Calculated properties

crystal, case, theory, remark, result
clean Al(111), "ordered monolayer of the thiol C6HF5S (R-SH → RS* + ½ H2, R = pentafluorophenyl), surface density 4.15 molecules per nm², 2 in each cell", rev-vdW-DF2, -, average number of bonds formed with the substrate 2.5 per molecule; average S(molecule)–Al(surface) bond distance 2.54 angstrom
unmodified ZrN (100) surface, "ordered monolayer of the amine C6H7N (R-NH2 → RNH2*, R = phenyl), surface density 4.77 molecules per nm², 2 in each cell", rev-vdW-DF2, -, average number of bonds formed with the substrate 1 per molecule; average N(molecule)–Zr(surface) bond distance 2.54 angstrom
clean Ta(110), "ordered monolayer of the phosphonic acid C7H9O3P (R-PO(OH)2 → RPO3H* + ½ H2, R = benzyl), surface density 4.35 molecules per nm², 2 in each cell", rev-vdW-DF2, -, average number of bonds formed with the substrate 3 per molecule; average O(molecule)–Ta(surface) bond distance 2.25 angstrom
unpassivated (0001) face of hexagonal La2O3, "ordered monolayer of the phosphonic acid C6H7O3P (R-PO(OH)2 → RPO3H* + H*, R = phenyl, H* on a surface anion), surface density 2.99 molecules per nm², 2 in each cell", rev-vdW-DF2, "protons moved, so the layer isn't quite the equation's product; includes a rearrangement of the surface", average number of bonds formed with the substrate 7 per molecule; average O(molecule)–La(surface) bond distance 2.71 angstrom
clean Cu(100), "ordered monolayer of the thiol C6HF5S (R-SH → RS* + ½ H2, R = pentafluorophenyl), surface density 3.16 molecules per nm², 2 in each cell", rev-vdW-DF2, without the metal adatoms that real thiolates bind, average number of bonds formed with the substrate 4 per molecule; average S(molecule)–Cu(surface) bond distance 2.34 angstrom
bare NiAl(110), "ordered monolayer of the amine C6H7N (R-NH2 → RNH2*, R = phenyl), 3.46 molecules per nm², 2 per cell", rev-vdW-DF2, -, average number of bonds formed with the substrate 1 per molecule; average N(molecule)–Al(surface) bond distance 2.21 angstrom
bare Ir(111), "ordered monolayer of the thiol C12H10S (R-SH → RS* + ½ H2, R = biphenyl-4-yl), 3.93 molecules per nm², 2 per cell", rev-vdW-DF2, -, average number of bonds formed with the substrate 3 per molecule; average S(molecule)–Ir(surface) bond distance 2.54 angstrom